First-principles data

| compound | space group | case | functional | remark | energy relative to the C2/m order [meV/atom] |
|---|---|---|---|---|---|
| ordered Mg<sub>0.5</sub>Zn<sub>0.5</sub>O | #166 | - | rigid-ion Morse (force field) | - | -0.610 |
| Ti<sub>2</sub>CN | #8 | - | DFT (PBE) | doubtful: it includes the strain energy of another functional's geometry | 4.190 |
| YScIn<sub>2</sub>N<sub>4</sub> | #2 | - | DFT (PBE) | - | 9.110 |
| Pb2SSe | C2/c | - | DFT (PBEsol) | doubtful: it includes the strain energy of another functional's geometry | -0.004 |
| ordered KCl<sub>0.5</sub>Br<sub>0.5</sub> | #166 | - | LAK | doubtful: it includes the strain energy of another functional's geometry | -1.930 |
| Na<sub>2</sub>CaZrO<sub>4</sub> | #1 | - | DFT (PBE) | doubtful: it includes the strain energy of another functional's geometry | 7.581 |
| Pb<sub>2</sub>ScTaS<sub>6</sub> | #51 | - | HSEsol | doubtful: it includes the strain energy of another functional's geometry | 16.59 |
| Li<sub>2</sub>TaNbO<sub>6</sub> | #5 | - | DFT (PBEsol) | - | 0.620 |
| ordered Sn<sub>0.5</sub>Ge<sub>0.5</sub>Se<sub>2</sub> | #5 | - | PET-OMat-S (machine-learned potential) | doubtful: it includes the strain energy of another functional's geometry | 1.519 |
| LuAg<sub>2</sub>GaO<sub>4</sub> | #1 | - | PBEsol0 | doubtful: it includes the strain energy of another functional's geometry | -10.27 |
| ordered Sn<sub>0.5</sub>Ge<sub>0.5</sub>Te | #8 | - | LAK | doubtful: it includes the strain energy of another functional's geometry | -49.38 |
| ordered Cd<sub>0.75</sub>Zn<sub>0.25</sub>O | #12 | - | PBE0 | doubtful: it includes the strain energy of another functional's geometry | -0.008 |
| AlTaO<sub>4</sub> | #2 | P-1 ordered phase, 53% dissimilar pairs | r2SCAN meta-GGA | doubtful: it includes the strain energy of another functional's geometry | 52.09 |
| ordered Ta<sub>0.5</sub>Nb<sub>0.5</sub>C | #10 | - | PET-OMAD-S (machine-learned potential) | - | 3.564 |
| FePb<sub>2</sub>TaO<sub>6</sub> | #51 | - | PBEsol+U | not the ground state; doubtful: it includes the strain energy of another functional's geometry | 23.61 |
| HfNbN<sub>2</sub> | #12 | - | rSCAN | doubtful: it includes the strain energy of another functional's geometry | 37.60 |
| Zr<sub>2</sub>CN | #12 | - | LDA (VWN) | doubtful: it includes the strain energy of another functional's geometry | 1.609 |
| CsRbLu2Se4 | P1 | - | PBE+D3(BJ) | doubtful: it includes the strain energy of another functional's geometry | 0.165 |
| PtSSe | P1 | - | DFT-LDA | doubtful: it includes the strain energy of another functional's geometry | -4.911 |
| Pb2STe | C2/m | R-3m order | DFT (PBEsol) | - | -18.88 |
| Sr<sub>2</sub>HfZrO<sub>6</sub> | #51 | - | DFT (PBE) | doubtful: it includes the strain energy of another functional's geometry | 0.734 |
| ordered Hf<sub>0.75</sub>Zr<sub>0.25</sub>Se<sub>2</sub> | #12 | P-3m1-ordered | PET-MAD-S 1.6+D3(BJ) (machine-learned potential) | - | -0.257 |
| Ta2NbWO8 | P2/m | - | DFT (PBEsol) | doubtful: it includes the strain energy of another functional's geometry | 2.506 |
| YScN<sub>2</sub> | #8 | - | DFT (PBEsol) | doubtful: it includes the strain energy of another functional's geometry | -4.821 |